[r2SCAN, Reuss's bound at 300 K] tetragonal Ni2 Sc2 Sn1 [P4/mbm]: r2SCAN Reuss-averaged bulk modulus at 300 K = 105.9 GPa
[r2SCAN, Reuss's bound at 300 K] monoclinic Ba1 Cu2 Se4 Ti1 [P2/c]: r2SCAN Reuss-averaged bulk modulus at 300 K = 34.4 GPa